Computed values

Formula & Case & Theory & Remark & Result \\
\hline
initially clean W(110) surface with F at a coverage of 4.7 × 10¹⁴ cm⁻² & recoil ejection of F from the surface, F atom 0.12 Å below the topmost atom, with 3 F-W bonds to the surface, 5.452 eV recoil along the outward surface normal, 0.85 nm² cell, 0 K, single trajectory & r²SCAN molecular dynamics & - & E_⊥(F) at t = 7.45 fs 4.53 eV; E_⊥(F) at t = 16 fs 3.16 eV; E_⊥(F) at t = 24.5 fs 2.23 eV; E_⊥(F) at t = 36.88 fs 1.47 eV; E_⊥(F) at t = 51.63 fs 1.12 eV; E_⊥(F) at t = 64.92 fs 1.06 eV \\
initially bare cubic TaN(100), then modified (N replaced by 3 F: 1.3 per nm²) & recoil ejection of F from the surface, 6.3 eV F recoil perpendicular to and away from the surface, outermost site, 1 F–Ta surface bond, cell area 0.77 nm², 0 K, one run & r²SCAN molecular dynamics & the fragment may still share charge with the slab where its flight was stopped & E_⊥(F) at t = 7.01 fs 4.93 eV; E_⊥(F) at t = 15.27 fs 3.38 eV; E_⊥(F) at t = 23.46 fs 2.47 eV; E_⊥(F) at t = 34.96 fs 1.87 eV; E_⊥(F) at t = 47.8 fs 1.60 eV \\